DFT results

According to transition-state theory on r2SCAN+rVV10, one N2 molecule in borophosphosilicate glass (Si28B6P4O75, B:P:Si = 3:2:14) (at one cell's bottleneck, in a ring of 5 Si, 1 B, 1 P and 7 O atoms, centred 2.26 Å from the nearest atom of the undisturbed glass, closest contact N to B 2.54 Å) (remark: not checked against measurements; the glass is a bond-switching model; uncertain by an order of magnitude or more; a real film may be far more permeable) has a decadic logarithm of the gas permeability coefficient in mol·m⁻¹·s⁻¹·Pa⁻¹ for that cell at infinite dilution and 25 °C of -27.6, a decadic logarithm of the gas permeability coefficient in mol·m⁻¹·s⁻¹·Pa⁻¹ for that cell at infinite dilution and 200 °C of -23.0, a decadic logarithm of the gas permeability coefficient in mol·m⁻¹·s⁻¹·Pa⁻¹ for that cell at infinite dilution and 400 °C of -20.6 and a decadic logarithm of the gas permeability coefficient in mol·m⁻¹·s⁻¹·Pa⁻¹ for that cell at infinite dilution and 900 °C of -18.0.
According to transition-state theory on r2SCAN+rVV10, one CO2 molecule in a-SiOC (9 at.% C, H-free, Si42C10O64 supercell) (migration bottleneck of one amorphous cell, 10 Si, 1 C and 9 O in the ring, nearest atom of the unperturbed glass 2.43 Å from the centre, shortest contact C···O = 2.52 Å) (remark: not checked against measurements; the glass is a bond-switching model; for the intact gas, which may also react with the glass; uncertain by an order of magnitude or more; a real film may be far more permeable) has a decadic logarithm of the gas permeability coefficient in mol·m⁻¹·s⁻¹·Pa⁻¹ for that cell at infinite dilution and 200 °C of -19.8, a decadic logarithm of the gas permeability coefficient in mol·m⁻¹·s⁻¹·Pa⁻¹ for that cell at infinite dilution and 400 °C of -18.4 and a decadic logarithm of the gas permeability coefficient in mol·m⁻¹·s⁻¹·Pa⁻¹ for that cell at infinite dilution and 900 °C of -17.0.